{"compound": "CuPt-ordered InGaAs2(11-20) surface", "system": "6.2 Å thick film", "method": "HSE06 hybrid DFT", "electron affinity [eV]": 4.46}
{"compound": "SnF2(001) surface", "space_group": "P4_12_12, no. 92", "system": "8.5 Å thick film", "method": "DFT-LDA", "electron affinity [eV]": 1.99}
{"compound": "sphalerite-type CdSe(110) surface", "system": "6.6 Å thick film", "method": "GGA-PBEsol", "electron affinity [eV]": 4.28, "measured": "CdSe (P63mc): electron affinity = 4.95 eV (approximate value)"}
{"compound": "Ga3Al2P2As3(100) surface", "space_group": "Imm2, no. 44", "system": "4.0 Å thick film", "method": "HSE06@PBE", "electron affinity [eV]": 3.42}